Simulation summary

DFT (r2SCAN) predicts that Fe71B19P10 metallic glass (remark: a learned potential made the glass; this method failed its lab check) has a κ_lat at T = 300 K of 0.85 W/(m K).